Simulation summary

formula, method, remark, ΔE_rxn (species adsorbed separately) [eV]
CH3C(C)CH(ads) → CH3C(C)C(ads) + H(ads) on the Ru(0001) surface, RPBE//rev-vdW-DF2, not checked against measurements, 0.14